{"formula": "Ag atom inserted into amorphous La2Si2O7", "case": "Fermi energy at midgap", "xc": "r2SCAN+rVV10 on r2SCAN geometries", "remark": "not checked against measurements; a learned potential made the glass", "lowest-energy charge state [e]": 1}
{"formula": "Σ = 13 (431)[-111] symmetrical tilt grain boundary decorated with fluorine in face-centred cubic Cu", "case": "dopant on Cu site, 1.02 dopant atoms/nm²", "xc": "r2SCAN + Landauer transport", "remark": "this method missed its lab check on pure metals' clean boundaries; may not be converged", "excess specific resistance relative to the clean boundary [fΩ m²]": 0.090, "Sharvin-corrected specific resistance [fΩ m²]": 0.232, "average electron reflection coefficient [%]": 21.1, "Landauer conductance per unit area [×10¹⁵ S/m²]": 0.9125}
{"formula": "bare Pd(111)", "case": "surface Pd atom (bonded to 9 Pd, and to O of the adsorbate; level with the adsorbate-free surface's top heavy atom) beside intact adsorbed hexafluoroacetylacetone (enol), coverage 0.95 per nm²", "xc": "r2SCAN+rVV10", "length of the shortest palladium–palladium bond [Å]": 2.70, "largest bond length d(Pd–Pd) [Å]": 2.88, "Pd(surface)-O(adsorbate) bond distance [Å]": 2.15}
{"formula": "MFM capacitor of tetragonal (P4mm) KNbO3 (001) with its Ni-terminated NiAl(001) top and bottom electrodes shorted", "case": "16 cation planes thick, NbO2 bottom and KO top terminations, NiAl electrodes in the CsCl structure coherently strained to the film, atomically sharp monodomain model, upward polarization (toward the top interface), layer index counted from the interface P points away from", "xc": "r2SCAN+rVV10", "remark": "not checked against measurements", "polar cation–anion off-centring along the film normal in cation layer 13 [Å]": 0.15, "polar cation–anion off-centring along the film normal in cation layer 14 [Å]": 0.08, "polar cation–anion off-centring along the film normal in cation layer 15 [Å]": 0.16, "polar cation–anion off-centring along the film normal in cation layer 16 [Å]": -0.18}
{"formula": "the reaction Ni(PF3)4* → Ni(PF3)3* + PF3* on Ni/Si-terminated NiSi(111) precovered with 5.2 Cl per nm²", "case": "1.54 nm² cell", "xc": "RPBE//rev-vdW-DF2", "remark": "the barrier may be too high, as the path starts above the reactants' lowest state; the layer rearranges into a higher form than its reference, and a lower one may exist; the search may have missed a lower arrangement of the layer; the clean surface was searched harder than the layer", "coverage-induced shift of the transition-state energy from its clean-surface value, both relative to the gas phase [eV]": 0.18}
{"formula": "RuSi", "sg": "Pm-3m, No. 221", "case": "interstitial He (He(i)) diffusion, helium pressure of 1 bar, dilute limit assumed, ignoring compound formation", "xc": "r2SCAN+rVV10 + harmonic transition-state theory on rescaled r2SCAN geometries and vibrations", "remark": "not checked against measurements; the barrier differs much at the rougher settings that chose the path", "log₁₀[Φ/(atoms m⁻¹ s⁻¹)] at 100 °C": -75.4, "log₁₀[Φ/(atoms m⁻¹ s⁻¹)] at 400 °C": -34.4, "log₁₀[Φ/(atoms m⁻¹ s⁻¹)] at 800 °C": -15.4}
{"formula": "gaseous BCl2(OiPr)", "case": "name: dichloro(isopropoxy)borane", "xc": "G0W0@ωB97X-D3(BJ)//ωB97X-D3(BJ)", "remark": "not checked against measurements", "ionization energy of occupied level 16, counted from the highest, degenerate levels grouped [eV]": 20.5, "ionization energy of occupied level 17, counted from the highest, degenerate levels grouped [eV]": 23.0, "ionization energy of occupied level 18, counted from the highest, degenerate levels grouped [eV]": 25.4, "ionization energy of occupied level 19, counted from the highest, degenerate levels grouped [eV]": 25.4, "ionization energy of occupied level 20, counted from the highest, degenerate levels grouped [eV]": 26.1, "ionization energy of occupied level 21, counted from the highest, degenerate levels grouped [eV]": 32.5}
{"formula": "the reaction MoOCl4* + Al* → MoOCl3* + AlCl* on Mo(110) precovered with 14.3 Al per nm²", "case": "1.12 nm² cell", "xc": "harmonic transition-state theory on RPBE//rev-vdW-DF2", "remark": "it may split as it lands; only an estimate, as no saddle converged; may be too fast, as any rise to the separated fragments isn't counted", "log10 of the forward rate constant in site⁻¹ s⁻¹ at 200 °C and unit coverages": 4.7, "log10 of the forward rate constant in site⁻¹ s⁻¹ at 300 °C and unit coverages": 6.2, "log10 of the forward rate constant in site⁻¹ s⁻¹ at 400 °C and unit coverages": 7.2}
{"formula": "amorphous InGaZnO4 with 6.9 OH per nm²", "case": "band of the Ga-O stretch of O bonded to Ga and Mo (mixed with the symmetric Mo-O stretch of O bonded to Ga and Mo; the lower in wavenumber of 2 such; one mode per cell) at the reacting site after the step O-H* + O-MoO2Cl* → (O)2MoO2* + HCl (earlier: MoO2Cl2 binds at O-H and loses Cl as HCl), 1.2 nm² cell", "xc": "PBEsol", "remark": "one small patch, and a learned potential made the glass; the product may have lower forms", "bond length averaged over the stretching bonds [Å]": 1.876}
{"formula": "As2Se3 (amorphous)", "case": "reaction As-Se + HF → As-F + H-Se of one molecule with one As-Se bond, a single typical 2.4 Å bond between the attacked As (bound to 3 Se) and the leaving Se (bound to 2 As, bond angle 106°)", "xc": "r2SCAN+rVV10", "remark": "barely checked against measurements; a learned potential made the glass; probably about 0.2 eV too low, to judge by coupled cluster on molecules; the highest of 2 saddles; a higher saddle may lie on the way", "reaction barrier measured from the free molecule and the empty glass [eV]": 0.94, "activation barrier ΔE‡ referenced to the molecule's most stable precursor state at the bond [eV]": 1.28}
{"formula": "excess carbon atom in a-Ta50N32O18", "case": "over-barrier hopping only, averaged over simulation cells", "xc": "r2SCAN + harmonic transition-state theory", "remark": "not checked against measurements; a most stable site has a host atom moved to another place, and a lower one may have been missed; a cell of the glass isn't fully settled; the settled glass's own saddles weren't calculated, which makes the barrier unsure; leaves out a cell with no converged saddle; for H in metallic glasses such barriers are mostly above the measured ones; a learned potential made the glass; may be off by several orders of magnitude", "log₁₀[D(25 °C)/(m²/s)]": -67.4, "log₁₀[D(100 °C)/(m²/s)]": -55.1, "log₁₀[D(400 °C)/(m²/s)]": -33.4}
{"formula": "the product complex of the gas-phase protolysis Ru(Me-amd)2(CO)2 + HI → Ru(Me-amd)I(CO)2 + HMe-amd", "case": "singlet; HMe-amd: N,N'-dimethylacetamidine, Me-amd: N,N'-dimethylacetamidinate", "xc": "ωB97M-V//ωB97X-D3(BJ)", "remark": "not checked against measurements", "ΔH(298 K) relative to separated reactants [kJ/mol]": -158.5}
{"formula": "Si0.5Ge0.5(100)-(2×1) with the single dangling bond of every dimer atom passivated by H", "case": "gain peak (mostly the wag of CH2 bonded to C and N) in the infrared difference spectrum (after less before, reacting groups only, field normal to the surface, 20 cm-1 line width) of the step Si-H* + Hf(NEtMe)4 → Si-Hf(NEtMe)3* + HNEtMe, cell area 1.2 nm²", "xc": "r2SCAN+rVV10", "remark": "not checked against measurements; one random arrangement of the alloy; the product may have lower forms", "IR intensity increase ΔI per cell, as one line of the same peak height [km/mol]": 6.8}
{"formula": "fluorine-doped silicate glass (SiOF) with 7 at% F (Si36F8O68 supercell)", "case": "reaction Si-F + H2S → Si-SH + HF of one molecule with one Si-F bond, at one 1.58 Å bond picked as typical, with the attacked Si bonded to F at 1.58, O at 1.61, O at 1.61 and O at 1.61 Å, and the leaving F to 1 Si, with the molecule beside it, before it reacts", "xc": "r2SCAN+rVV10", "remark": "the glass is a bond-switching model", "distance of the departing fluorine atom from the attacked silicon atom [Å]": 1.59, "Si···S separation of the attacked centre and the guest molecule's S [Å]": 3.18, "d(S_molecule–H_transferred) [Å]": 1.34, "internuclear distance r from the migrating H to the leaving-group F [Å]": 2.82}
{"formula": "the reaction Ru(acac)2(CO)2* → Ru(acac)2(CO)* + CO* on Al-terminated RuAl(100) precovered with 1.9 acac per nm²", "case": "1.61 nm² cell, acac: acetylacetonate", "xc": "optB88-vdW//rev-vdW-DF2", "remark": "the same calculation in rev-vdW-DF2 missed its lab check on clean surfaces' barriers; an adsorbed state may be short-lived", "activation energy (Ea) relative to the adsorbed reactant state [eV]": 1.27}
{"formula": "bare (110) surface of NiAl", "case": "ordered monolayer of the thiol C6H5F9S (R-SH → RS* + ½ H2, R = 1H,1H,2H,2H-perfluorohexyl), grafting density 3.46 molecules/nm², 2 per simulation cell", "xc": "BEEF-vdW on rev-vdW-DF2 geometries", "remark": "this kind of calculation missed its lab check; such changes were mostly too negative", "coating-induced work function change [eV]": 0.18}
{"formula": "C on Si's site near the interface of SiO2 on the polar faces of 4H-SiC", "case": "1.3 Å into the amorphous SiO2 from interface 2, the C face, (000-1), of 4H-SiC against SiO2, at a site bonded to 4 O", "xc": "HSE06", "remark": "one site in one model; involves a charge that breaks a bond of the interface's own; this method missed its lab check", "effective correlation energy U_eff at charge state 0 [eV]": 2.74}
{"formula": "AlN", "case": "interstitial N paired with Zr at the Al position, most stable configuration of each charge state", "xc": "HSE06", "remark": "not checked against measurements", "relaxation volume in charge state 0 [Å^3]": 17.3, "slope of the defect formation energy versus biaxial strain in the (001) plane (tensile positive) for charge state 0 [meV/%]": -519, "strain derivative of the defect formation energy for uniaxial stress along [100] (tensile strain positive), charge state 0, minimum over defect orientations [meV/%]": -189, "strain sensitivity of the defect formation energy under [100] uniaxial tensile stress, signed maximum over orientations (q = 0) [meV/%]": -182}
{"formula": "Si2N2O (amorphous)", "case": "reaction Si-N + CH3OH → Si-OCH3 + H-N of one molecule with one Si-N bond, representative scissile bond of 1.72 Å, attacked Si center 4-fold coordinated by N, departing N 3-fold by Si, angled 118° and 128° from that bond", "xc": "PBE0-D3(BJ) on r2SCAN+rVV10 geometries", "remark": "a learned potential made the glass", "theoretical gamma-point energy gap of the simulation cell before exposure to the molecule [eV]": 4.96, "theoretical Eg (supercell, Γ, pre-reaction complex) [eV]": 5.16}
{"formula": "adsorbed O2 on Ge(111):H with every surface Ge site bearing one H", "case": "coverage 0.80 per nm², reacted: O2H (with H from the surface, on Ge)", "xc": "HSE06-D3//r2SCAN+rVV10", "remark": "not checked against measurements; other products may be lower", "ΔE_ads, reactive, from the gas phase (exothermic < 0) [eV]": -1.52}
{"formula": "amorphous In-Zn oxide (In:Zn = 1:1)", "case": "In atom (bonded to 6 O; to 5 O without the defect; 3.76 Å from the defect) at an O vacancy holding one H (charge -1; as H on metal; the missing O was bonded to 3 In; nearest metals In at 2.1 Å, In at 2.2 Å, In at 2.3 Å, Zn at 3.1 Å and Zn at 3.2 Å)", "xc": "r²SCAN", "remark": "such values missed their lab check, which had only other elements; a learned potential made the glass; it may ionize in a larger cell; metals trap two of the electrons, and in HSE06 such forms are almost never as stable as charge +1", "¹¹⁵In nuclear quadrupole coupling constant (C_Q) [MHz]": -347, "asymmetry ηQ of the quadrupole coupling tensor": 0.56}
{"formula": "amorphous In-Ga-O with In:Ga = 1:1", "case": "O atom (bonded to 1 In and 2 Ga; to 2 In and 2 Ga without the defect; 2.97 Å from the defect) at an O vacancy (charge +2; the missing O was bonded to 1 In and 3 Ga; nearest metals Ga at 2.2 Å, Ga at 2.3 Å, Ga at 2.3 Å, In at 2.7 Å and Ga at 3.0 Å)", "xc": "LAK on r2SCAN geometries", "remark": "such values missed their lab check; a learned potential made the glass", "¹⁷O quadrupole coupling C_Q (eQV_zz/h) [MHz]": 4.43}
{"formula": "gaseous Ga(vinyl)3", "case": "name: trivinylgallium", "xc": "binary-encounter-Bethe (BEB) theory on Hartree-Fock orbitals with an ωB97M-V threshold", "remark": "not checked against measurements", "Maxwell-averaged electron ionisation rate coefficient ⟨σv⟩ at Te = 2 eV [m³/s]": 6.3e-16}
{"formula": "2H-MoSe2", "case": "Pt at the Mo position, atoms exchanged with reservoirs of the pure elements", "xc": "rev-vdW-DF2 with HSE06 band edges", "remark": "not checked against measurements", "formation energy for EF in the middle of the band gap [eV]": 3.79, "energetically most favorable charge state, Fermi level halfway between VBM and CBM [e]": 0.00}